| crystal | space group | system | functional | remark | result | lab value |
|---|---|---|---|---|---|---|
| NiRu2Mo | P-6m2 | pressure: 3 GPa | DFT (r2SCAN) | - | volume strain εV -1.055 % | - |
| Cd5S4Se | Cm | under uniaxial strain of +4.5% in the [010] direction | DFT-PBEsol | - | strain energy per atom 7.471 meV per atom; uniaxial stress (tension positive) 2.110 GPa | - |
| YNiP2 | I-4m2 | - | hybrid DFT (HSE06) | - | density of states within about 0.2 eV of the Fermi energy 0.247 states/eV per atom; mean Fermi velocity ⟨vF⟩ 7.705 10⁵ m/s; modulus of rigidity (Hill average) 88.50 GPa; Young's modulus E in the Hill approximation 215.8 GPa; c11 225.3 GPa; c12 85.07 GPa | - |
| BiCaKI6 | P312 | +0.8% equibiaxial strain in (0001) | DFT (r2SCAN) | without LO-TO splitting | maximum zone-center phonon frequency (no LO-TO splitting) 174 cm⁻¹ | - |
| Ga3BNAs3 | Amm2 | - | DFT (r2SCAN) | - | softest optical mode frequency at q = 0 (negative if unstable) 78.75 cm⁻¹ | - |
| In2Cu2Sr | I4/mmm | - | PET-OMat-S (machine-learned potential) | without LO-TO splitting | maximum zone-center phonon frequency (no LO-TO splitting) 175 cm⁻¹ | - |
| NbOI2 | C2 | - | vdW-DF3-opt2 | - | volume per atom 27.0 Å³/atom | - |
| Cd2Al4Ca3 | P-62m | - | DFT-PBEsol | - | volume per atom 22.8 Å³/atom | - |
| PtPd2V | P4/mmm | - | HISS | - | volume per atom 14.8 Å³/atom | - |
| Al2Ru5 | R-3m | - | SevenNet-0 (machine-learned potential) | - | E_form -0.21 eV atom⁻¹ | - |
| ZrHfBa2Si2O10 | P-1 | - | DFT (r2SCAN) | doubtful: the cell and its end members may not have kept one structure | BaHfSiO5–BaZrSiO5 mixing energy (C2/c endmembers as reference) -8.839 meV per atom | - |
| Sr2NaLaIr | P4/mmm | - | DFT-PBEsol | - | calculated band gap 0.00 eV | - |
| ferroelectric lithium tantalate | - | - | DFT (r2SCAN) | - | unit-cell edge length a 5.137 Å; cell parameter along the c axis 13.80 Å; D_calc 7.452 g/cm^3; mean nearest-neighbor separation 1.936 Å; shortest Li nearest-neighbour distance 2.037 Å; distance from Li to its farthest first-shell neighbor 2.276 Å | a = 5.153, c = 13.755 Å (rhombohedral), density 7.45 g/cm³ (3m, single crystal) |
| LuNbS4 | C2/c | - | DFT (r2SCAN) | doubtful | static dielectric constant ε0 37.0 | - |
| 3R-molybdenum diselenide | R3m | -1.2% equibiaxial strain in (0001) | GFN1-xTB (tight binding) | doubtful: it relaxed to a cell whose proportions differ from the given one's by over 8% | strain energy per atom 2.812 meV per atom; ⟨σ∥⟩ (tension positive) -1.923 GPa | - |
| MoTa5 | P4/mmm | - | vdW-DF2 | - | density of states within about 0.2 eV of the Fermi energy 1.285 states/eV per atom | - |